r2SCAN predicts that the (10-10) surface of trigonal Ba2MgF6 (P-3m1) (9.9 Å film) has a surface energy of 0.70 J/m2.

PET-MAD-S 1.6 (machine-learned potential) predicts that the (100) surface of tetragonal BZrN2Cl (I-4m2) (7.8 Å film) has a surface energy of 0.63 J/m2.

PBEsol gives the (110) surface of monoclinic Ti8Ir2Ga (C2/m) (4.1 Å film) a surface energy of 2.20 J/m2.

r2SCAN predicts that the (110) surface of OsAl (Pm-3m) (6.4 Å film) has a surface energy of 2.65 J/m2.

r2SCAN gives the (11-20) surface of rhombohedral PdNiF6 (R-3) (7.4 Å film) a surface energy of 0.88 J/m2.

WC predicts that the (100) surface of orthorhombic ordered Mg0.4Cd0.6Te (Imm2) (9.2 Å film) (remark: doubtful: it includes the strain energy of another functional's geometry) has a surface energy of 0.34 J/m2.

HSEsol predicts that the (001) surface of orthorhombic CsI2Br (Pnma) (14.5 Å film) (remark: doubtful: it includes the strain energy of another functional's geometry) has a surface energy of 0.09 J/m2.

optPBE-vdW predicts that the (010) surface of monoclinic SrMg3SnN4 (Cm) (3.4 Å film) (remark: doubtful: it includes the strain energy of another functional's geometry) has a surface energy of 1.39 J/m2.